{"formula": "SiAs4Se8", "sg": "F-43m", "case": "P on Si's site", "xc": "r2SCAN+rVV10 with HSE06 band edges", "(+/−) defect level above the top of the valence band [eV]": 0.54, "(+/−) defect level below the bottom of the conduction band [eV]": 0.49}
{"formula": "zircon-type hafnium orthosilicate", "case": "defect pair of P replacing Si and a Hf-site vacancy", "xc": "hybrid DFT (HSE06)", "remark": "P_Si–v_Hf(-5) may not be converged; P_Si–v_Hf can rearrange into a lower defect", "(3−/5−) defect level above the top of the valence band [eV]": 6.55, "(3−/5−) defect level below the bottom of the conduction band [eV]": 0.69}
{"formula": "AgPbAsS3", "sg": "P21/c", "case": "N on S's site, site 4e at 0.38 0.72 0.64, in the growth that favours it most", "xc": "r2SCAN with HSE06 band edges", "midgap formation energy [eV]": 2.72}
{"formula": "La₂O(CN₂)₂", "sg": "C2/c, no. 15", "case": "(110) surface plane, outermost layer N, subsurface C", "xc": "DFT (r2SCAN)", "Δz of surface N (positive away from the slab center) [angstrom]": -0.17}
{"formula": "IGZO", "case": "diffusion of interstitial F, ordered crystalline, -1 charge state", "xc": "DFT (r2SCAN)", "remark": "this method missed its lab check", "migration energy barrier in the [0 1 0] direction [eV]": 0.99}
{"formula": "zinc phosphorus trisulfide", "sg": "C2/m, no. 12", "case": "(010) surface plane, outermost layer ZnS₂, subsurface P₂S₂", "xc": "r2SCAN+rVV10", "Δz of surface S (positive away from the slab center) [angstrom]": 0.06, "Δz of surface Zn (positive away from the slab center) [angstrom]": -0.54}
{"formula": "wolframite-type MgWO4", "sg": "P2/c", "xc": "r2SCAN with HSE06 band edges", "remark": "only lower bounds", "p-type pinning level above the valence band edge [eV]": 1.50, "n-type doping limit below the CBM [eV]": -0.08}
{"formula": "Co2NbGa", "sg": "Fm-3m", "case": "(111) surface, ending in half a plane of Ga over Co", "xc": "DFT (r2SCAN)", "directionally averaged tensile surface stress [N/m]": 1.5}
{"formula": "α-trilithium hexafluoroaluminate", "case": "F-site vacancy, crystallographic site 4a located at 0.03, 0.1, 0.64", "xc": "r2SCAN with HSE06 band edges", "emission linewidth at 300 K for hole capture by the 0 charge state [eV]": 1.05}
{"formula": "Cu₆Zn₃As₄S₁₂", "sg": "R3, no. 146", "case": "F replacing S, Wyckoff site 9b, x = 0.11, y = 0.36, z = 0.74, growth conditions minimizing the defect formation energy", "xc": "r2SCAN with HSE06 band edges", "remark": "further charges may be stable", "midgap formation energy [eV]": 1.07}
{"formula": "GeMoO₄", "sg": "I4₁md, no. 109", "xc": "DFT (r2SCAN)", "nearest-neighbour Ge–O distance [angstrom]": 1.90, "nearest-neighbour Mo–O distance [angstrom]": 1.97}
{"formula": "Ba₂CaTe₃", "sg": "P3̄m1, no. 164", "case": "small hole polaron", "xc": "r2SCAN+rVV10", "remark": "no self-trapped carrier was found", "self-trapping energy [eV]": 0.00}
{"formula": "calcium orthotellurate", "sg": "P2₁/c, no. 14", "case": "(101̄) surface plane, outermost layer O, subsurface O, O and Ca, from the bulk band edges", "xc": "DFT (r2SCAN)", "E_vac − E_VBM [eV]": 6.61}
{"formula": "InAl₃N₄", "sg": "Cm, no. 8", "case": "self-trapped electron polaron", "xc": "DFT (r2SCAN)", "remark": "no self-trapped carrier was found", "self-trapping energy [eV]": 0.00}
{"formula": "ZnTe", "sg": "F-43m", "case": "In on Zn's site, in the growth that favours it most", "xc": "r2SCAN+rVV10 with HSE06 band edges", "formation energy E_f of the defect with charge +1 for a Fermi level at the top of the valence band [eV]": -0.61, "formation energy E_f of the defect with charge -1 for a Fermi level at the top of the valence band [eV]": 3.15}
{"formula": "MnP-type nickel monosilicide", "case": "(011) surface plane, outermost layer Si, subsurface Ni", "xc": "DFT (r2SCAN)", "surface energy [J/m^2]": 1.73}
{"formula": "Cu₂MgSiSeS₃", "sg": "Cm, no. 8", "case": "Al replacing Si, in the growth limit that most favours this defect", "xc": "r2SCAN with HSE06 band edges", "formation energy E_f of the defect with charge 0 for a Fermi level at the top of the valence band [eV]": 1.14, "formation energy E_f of the defect with charge -1 for a Fermi level at the top of the valence band [eV]": 1.31}
{"formula": "Al4CO4", "sg": "Cmc21", "case": "(110) surface, ending in Al over Al and CO2", "xc": "DFT (r2SCAN)", "filled surface-state position with respect to the VB maximum [eV]": 1.54, "empty surface state depth below EC [eV]": 2.42, "directionally averaged tensile surface stress [N/m]": -1.1}
{"formula": "Mg3ZnO4", "sg": "P-43m", "case": "(110) surface, ending in Mg2O2 over MgZnO2, from the bulk band edges", "xc": "DFT (r2SCAN)", "conduction band minimum below the vacuum level [eV]": 2.51}
{"formula": "ThS₂Br₂", "sg": "C2/m, no. 12", "xc": "r2SCAN+rVV10", "exfoliation energy [meV/Å²]": 11.4, "E_exfol/atom [meV/atom]": 54, "ionization potential (IP) of the isolated layer [eV]": 6.44}
{"formula": "alpha-quartz SiO2", "sg": "P3221", "case": "Zr on Si's site next to interstitial H", "xc": "hybrid DFT (HSE06)", "complex binding energy ((Zr_Si–Hᵢ)⁺ formed from Zr_Si⁰ + Hᵢ⁺, isolated defects minus complex) [eV]": 0.36, "complex binding energy ((Zr_Si–Hᵢ)⁻ formed from Zr_Si⁰ + Hᵢ⁻, isolated defects minus complex) [eV]": 0.78}
{"formula": "lithia", "sg": "Fm3̄m, no. 225", "case": "O interstitial", "xc": "r2SCAN with HSE06 band edges", "number of singly occupied orbitals in the +1 charge state": 1, "number of singly occupied orbitals in the 0 charge state": 0.00, "number of singly occupied orbitals in the -1 charge state": 1, "number of singly occupied orbitals in the -2 charge state": 0.00}
{"formula": "holmium aluminum borate", "sg": "R32, no. 155", "case": "Mg replacing Ho", "xc": "r2SCAN with HSE06 band edges", "remark": "further charges may be stable; 4f levels left out", "(0/−) defect level above the top of the valence band [eV]": 1.39, "(0/−) defect level below the bottom of the conduction band [eV]": 6.14}
{"formula": "calcite-type scandium borate", "case": "(101̄7) surface plane, outermost layer half a layer of ScO₂, subsurface BO, from the bulk band edges", "xc": "hybrid DFT (HSE06)", "E_vac − E_VBM [eV]": 8.29}
{"formula": "Cd₂SnSiP₄", "sg": "I4̄, no. 82", "case": "Sn-site vacancy, in the growth limit that most favours this defect", "xc": "r2SCAN with HSE06 band edges", "remark": "further charges may be stable", "formation energy E_f of the defect with charge -3 for a Fermi level at the top of the valence band [eV]": 7.39, "formation energy E_f of the defect with charge -4 for a Fermi level at the top of the valence band [eV]": 9.07}
{"formula": "wurtzite BeO", "sg": "P63mc", "case": "O vacancy", "xc": "hybrid DFT (HSE06)", "metastable (0/−) defect level above the top of the valence band [eV]": 8.57, "metastable (0/−) defect level below the bottom of the conduction band [eV]": 1.01, "metastable (−/2−) defect level above the top of the valence band [eV]": 8.25, "metastable (−/2−) defect level below the bottom of the conduction band [eV]": 1.33, "metastable (2−/3−) defect level above the top of the valence band [eV]": 8.93, "metastable (2−/3−) defect level below the bottom of the conduction band [eV]": 0.64}
{"formula": "Rb₃Nb₂Br₉", "sg": "P6₃/mmc, no. 194", "case": "(101̄0) surface plane, outermost layer Br, subsurface half a layer of Rb and 4 Br", "xc": "r2SCAN+rVV10", "directionally averaged tensile surface stress [N/m]": 0.0}
{"formula": "Ba₂(BO₃)Br", "sg": "P3̄m1, no. 164", "case": "Br-on-O antisite defect", "xc": "r2SCAN with HSE06 band edges", "(+/0) defect level above the top of the valence band [eV]": 2.85, "(+/0) defect level below the bottom of the conduction band [eV]": 2.04, "(0/−) defect level above the top of the valence band [eV]": 3.50, "(0/−) defect level below the bottom of the conduction band [eV]": 1.39}
{"formula": "cobalt rhodite", "sg": "Fd3̄m, no. 227", "case": "neutral O-site vacancy, O-rich", "xc": "r2SCAN+U", "defect formation enthalpy ΔHf [eV]": 3.53}
{"formula": "LiBeSb", "sg": "P6₃mc, no. 186", "case": "(112̄0) surface plane, outermost layer LiBeSb, subsurface LiBeSb, from the bulk band edges", "xc": "hybrid DFT (HSE06)", "conduction band minimum below the vacuum level [eV]": 2.66}
{"formula": "Ba₆Ga₅N", "sg": "R3̄c, no. 167", "case": "(101̄4) surface plane, outermost layer Ba, subsurface Ba and 2 Ga", "xc": "DFT (r2SCAN)", "directionally averaged tensile surface stress [N/m]": 0.8}
{"formula": "CdZnSe₂", "sg": "R3m, no. 160", "case": "Li replacing Cd, in the growth limit that most favours this defect", "xc": "r2SCAN+rVV10 with HSE06 band edges", "formation energy E_f of the defect with charge +1 for a Fermi level at the top of the valence band [eV]": 1.36, "formation energy E_f of the defect with charge 0 for a Fermi level at the top of the valence band [eV]": 0.88, "formation energy E_f of the defect with charge -1 for a Fermi level at the top of the valence band [eV]": 0.96}